| crystal | space group | functional | mean Bader charge on hafnium atoms [e] | mean Bader charge on ruthenium atoms [e] | mean Bader charge on silicon atoms [e] |
|---|---|---|---|---|---|
| Hf4Ru7Si6 | Im-3m | r²SCAN | 1.81 | -0.85 | -0.22 |